Calculated properties

Formula  Space group  System  Method  Remark  Result
GaN(0001), with OH on three in four of the top Ga atoms and H2O on the rest  -  C atom (in C5H16NSi, which has no bond to the surface; bonded to 3 H and N; one of 2 alike) of reacted SiMe3(NMe2) (turned into C5H16NSi (with H from the slab, with no bond to the surface)), coverage 0.95 per nm²  r2SCAN ΔSCF on r2SCAN+rVV10 geometries  not checked against measurements; the slab has an unscreened polarization field; the surface is metastable, as it has a lower form; other products may be lower  XPS chemical shift of C 1s with respect to C bonded to 3 H and one N in gaseous (dimethylamino)trimethylsilane 0.47 eV; initial-state C 1s CLS (ref.: C bonded to 3 H and N in gas-phase DMATMS) 1.57 eV; relaxation contribution to the C 1s XPS chemical shift (referenced to C with 3 H and one N as bonded neighbors in TMSDMA vapor) -1.10 eV
am-HfO2 with a surface OH concentration of 6.7 per nm²  -  surface Hf atom (bonded to 6 O and H; 3.8 Å below the adsorbate-free surface's top heavy atom; one of 2 alike) beside intact adsorbed BH3, adsorbed at a surface density of 0.84 × 10¹⁴ per cm²  r2SCAN on r2SCAN+rVV10 geometries  one small patch, and a learned potential made the glass  Hf Bader charge (ground state) 2.58 e; atoms-in-molecules (AIM) charge on Hf with the core vacancy present and its charge counted 2.71 e; full span of initial-state Hf 4f7/2 XPS shifts within the set of like atoms (highest − lowest) 0.18 eV
In-Ga-Zn oxide (amorphous, 2:3:1 metal atomic ratio)  -  O atom (bonded to 3 In and 1 Ga; 2.94 Å from the defect) at interstitial H (charge +1; as a hydroxyl; nearest metals Ga at 2.5 Å, In at 2.6 Å, In at 2.8 Å, In at 2.8 Å and In at 3.1 Å)  r2SCAN  such values missed their lab check; a learned potential made the glass; the sign means little, as η is near 1  ¹⁷O quadrupolar coupling constant C_Q -2.52 MHz; quadrupolar asymmetry parameter ηQ 0.94
cubic hafnium(IV) carbide  Fm-3m  Os interstitial migration  PBEsol on r2SCAN geometries  not checked against measurements  Em (3D) 0.91 eV; dissolution energy of Os at the rate-limiting saddle point (reference: bulk osmium) 10.54 eV
trigonal divanadium nitride  P-31m  O interstitial migration, direction of maximum diffusivity, lying in (001), in 1 bar H2O + 1 bar H2, extrapolated from the dilute limit ignoring compound formation  RPBE + harmonic transition-state theory on rescaled r2SCAN geometries and vibrations  not checked against measurements; one saddle of the network is mostly a move of host atoms, with an assumed prefactor  log10 P (permeability in atoms/m/s, T = 100 °C) -7.4; log10 P (permeability in atoms/m/s, T = 400 °C) 4.7; log10 P (permeability in atoms/m/s, T = 800 °C) 10.5
amorphous In-Ga-Zn oxide (In:Ga:Zn = 4:1:1)  -  O atom (bonded to 3 In and 1 Ga; 2.97 Å from the defect) at interstitial H (charge +1; as a hydroxyl; nearest metals Ga at 2.3 Å, Ga at 2.6 Å, In at 2.7 Å, Zn at 3.2 Å and In at 3.2 Å)  HSE06 on r2SCAN geometries  such values missed their lab check; a learned potential made the glass  ¹⁷O quadrupolar coupling constant C_Q -2.94 MHz
orthorhombic iridium monosilicide  Pnma  vacancy-mediated In diffusion, Si sublattice, paired with V_Si, lattice parameters b < a < c  optB86b-vdW on r2SCAN geometries  the same calculation in r2SCAN missed its lab check; an upper bound  activation energy of diffusion at a fixed vacancy concentration 1.05 eV
In-Ga-Zn oxide (amorphous, 1:4:1 metal atomic ratio)  -  O atom (bonded to 3 Ga at 1.86 to 1.88 Å), defect-free, melt-quenched sample 3  HSE06 on r2SCAN geometries  such values missed their lab check; a learned potential made the glass  ¹⁷O quadrupolar coupling constant C_Q 5.33 MHz
RuCl2(CO)2(ads) → RuCl(CO)2(ads) + Cl(ads) on RuAl(110) with mixed Al/Ru termination  -  -  optB88-vdW//rev-vdW-DF2  the same calculation in rev-vdW-DF2 missed its lab check  Ea from the adsorbed reactant 0.22 eV
β-Si3N4(0001) with surface densities of 6.0 nm⁻² for NH2 and 6.0 nm⁻² for NH  -  band of the N-H stretch of hydrogen-bonded NH2 bonded to Hf and Si (the higher in wavenumber of 2 such; one mode per cell) at the reacting site before the step N-H* + N-Hf(NH2)3* → (N)2Hf(NH2)2* + NH3 (earlier: HfCl4 binds at N-H and loses Cl as HCl, then NH3 replaces the grafted group's Cl with NH2, releasing HCl (three times)), A_cell = 1.5 nm²  r2SCAN+rVV10  not checked against measurements  integrated IR absorption intensity per cell, polarised along the surface normal 14 km/mol
gallium vacancy near the interface of SiO2 with the (1-100) surface of GaN  -  z = 0.6 Å into GaN, with z = 0 at interface 2, site surrounded by 3 N and 1 O nearest neighbours  r2SCAN  one site in one model; includes a wider rearrangement of the stack; the carrier is trapped on other atoms nearby; not converged with the cell's size; the same calculation in HSE06 missed its lab check  E(+3/+1) − EV, with EV of GaN 0.27 eV; E(+1/0) − EV, with EV of GaN 1.84 eV
solid Zr(C9H15N2Si)4 (C9H15N2Si has SMILES Cc1cc[n-]c(=N[Si](C)(C)C)c1)  -  P-1 phase, molecular solid, 4 formula units in each primitive cell  PBE0-D4//rev-vdW-DF2  the same calculation in rev-vdW-DF2 missed its lab check on differences between like compounds  electronic sublimation energy (no vibrational corrections) 158.7 kJ/mol; enthalpy of sublimation at 298 K, estimated as the static sublimation energy minus 2RT 153.8 kJ/mol; D4 contribution to ΔE_sub (static) 199.0 kJ/mol
reaction of [Ce(H2PO4)(H2O)8]³⁺ with H2PO4⁻ in water to give [Ce(H2PO4)2(H2O)7]²⁺ and H2O  -  ligand, in any protonation state: phosphate  ωB97M-V/SMD//B3LYP-D4 with no outer waters  this method missed its lab check; the method's mean absolute error on like measurements is 9.3 log units  lg K for complex formation at 25 °C 12.7; standard Gibbs free energy change for the reaction at 25 °C -72.4 kJ/mol
clean Mo(110) surface  -  band of the antisymmetric Mo-N stretch of N bonded to C and three Mo (the lower in wavenumber of 2 such; one mode per cell) at the reacting site after the step NMe2* → NMe* + CH3* (earlier: NMe2 is adsorbed alone), A_cell = 1.1 nm²  rev-vdW-DF2  the product may have lower forms  avg. bond length (stretching bonds) 2.108 angstrom
gas-phase ligand exchange ScCp2Cl + Al(CH3)3 → Sc(CH3)CpCl + Al(CH3)2Cp  -  -  collision-limit rate theory on PW6B95-D3(BJ)//ωB97X-D3(BJ)  not checked against measurements; no saddle was found, and the real rate may be far lower  upper-bound log₁₀[k∞(100 °C)/(cm³ molec⁻¹ s⁻¹)] -28.7; upper-bound log₁₀[k∞(200 °C)/(cm³ molec⁻¹ s⁻¹)] -24.4; upper-bound log₁₀[k∞(300 °C)/(cm³ molec⁻¹ s⁻¹)] -21.6; upper-bound log₁₀[k∞(400 °C)/(cm³ molec⁻¹ s⁻¹)] -19.6
encounter complex in the gas-phase protolytic reaction of HfI4 with H2O2 yielding Hf(OOH)I3 and HI  -  singlet spin state  ωB97X-D3(BJ)  -  H–I distance (bond formed in the reaction) 2.59 angstrom; H-I Mayer bond order (bond formed by the reaction) 0.09